At the r²SCAN level, NZnZr3 (Cmcm) (species: O2) shows an energy liberated on incorporation of O2 of 10.91 eV per molecule and an O2 uptake by weight in the first reaction step of 6.0 %. According to r²SCAN, antiperovskite AlNSc3 (species: O2) has an energy liberated on incorporation of O2 of 12.27 eV per molecule and an O2 uptake by weight in the first reaction step of 18.2 %.